Within r2SCAN meta-GGA, an O atom (bonded to 3 In and 1 Zn; 3.35 Å from the defect) at an O vacancy (charge +2; the missing O was bonded to 4 In; nearest metals In at 2.0 Å, In at 2.2 Å, In at 2.3 Å, In at 2.3 Å and Ga at 3.4 Å) in amorphous In-Ga-Zn-O (In:Ga:Zn = 10:1:1) (remark: not checked against measurements; a learned potential made the glass; without the cell's charged background, about 0.2 eV higher per unit of positive charge; with the core hole its sign may differ) is found to have an initial-state chemical shift of the O 1s binding energy from its mean in the defect-free film of 0.20 eV and an initial-state O 1s core-level shift (CLS) from the same atom's binding energy in the pristine structure of 0.10 eV.
Within r2SCAN meta-GGA, an O atom (bonded to 3 Ga; 3.91 Å from the defect) at interstitial H (charge +1; as a hydroxyl; nearest metals Ga at 2.4 Å, Ga at 2.4 Å, Zn at 2.4 Å, Ga at 2.8 Å and Zn at 3.1 Å) in amorphous In-Ga-Zn oxide (In:Ga:Zn = 1:4:1) (remark: not checked against measurements; a learned potential made the glass; without the cell's charged background, about 0.2 eV higher per unit of positive charge; with the core hole its sign may differ) is found to have an initial-state chemical shift of the O 1s binding energy from its mean in the defect-free film of 0.16 eV and an initial-state O 1s core-level shift (CLS) from the same atom's binding energy in the pristine structure of 0.19 eV.
An O atom (bonded to 2 In and 1 Zn; 2.99 Å from the defect) at an O vacancy holding two H (charge +2; as one H on metal and a hydroxyl; the missing O was bonded to 3 In and 1 Zn; nearest metals In at 2.1 Å, In at 2.2 Å, Zn at 2.7 Å, In at 2.7 Å and Zn at 2.9 Å) in amorphous In-Ga-Zn-O (In:Ga:Zn = 3:1:1) was studied in r2SCAN meta-GGA (remark: not checked against measurements; a learned potential made the glass; without the cell's charged background, about 0.2 eV higher per unit of positive charge; with the core hole its sign may differ), where its initial-state chemical shift of the O 1s binding energy from its mean in the defect-free film equals 0.15 eV and its initial-state O 1s core-level shift (CLS) from the same atom's binding energy in the pristine structure equals 0.09 eV.
An O atom (bonded to 3 In; 3.47 Å from the defect) at interstitial H (charge -1; as H on metal; nearest metals In at 1.7 Å, In at 2.2 Å, In at 2.6 Å, In at 2.8 Å and In at 2.9 Å) in In2O3 in the amorphous state was studied in r2SCAN meta-GGA (remark: not checked against measurements; a learned potential made the glass; usually not the lowest form at this charge; without the cell's charged background, about 0.2 eV higher per unit of positive charge; with the core hole its sign may differ), where its initial-state chemical shift of the O 1s binding energy from its mean in the defect-free film equals -0.53 eV and its initial-state O 1s core-level shift (CLS) from the same atom's binding energy in the pristine structure equals -0.01 eV.